compound, symmetry, theory, bulk modulus [GPa]
trigonal Zn3Au2, P-3m1, r2SCAN+rVV10, 117
tetragonal AlGa2Fe2N5, I-4m2, DFT (r2SCAN), 189
cubic BiPtMg, F-43m, DFT (LDA), 99
tetragonal Zr6N5, P4/mmm, DFT (r2SCAN), 232
trigonal Mo4Ti3C7, P3m1, DFT (r2SCAN), 316
monoclinic ZnRh8GeSi2, Pm, DFT (r2SCAN), 231
triclinic ZrMg2Dy4SiO12, P-1, DFT (r2SCAN), 174
monoclinic Cd2TeO5, C2/c, DFT (r2SCAN), 126